1. non-crystalline TiO2, reaction Ti-O + H2 → Ti-H + H-O of one molecule with one Ti-O bond, for one 1.92 Å Ti–O linkage taken as typical, its attacked Ti having 6 bonds to O and its outgoing O bridging 3 Ti at 102° and 160° to the linkage, computed at the transition state: r²SCAN+rVV10 (remark: a learned potential made the glass; reducing the cations instead may be far more favourable; the attacked bond doesn't fully break) imaginary-mode wavenumber with the rest of the host held rigid 422 cm⁻¹, Ti–O distance (attacked atom to leaving atom) 2.11 Å, internuclear distance r between the target titanium and the molecule's hydrogen atom that attacks it 1.73 Å, distance between the molecule's attacking and transferred hydrogen atoms 1.11 Å, separation between the departing oxygen and the hydrogen being transferred 1.10 Å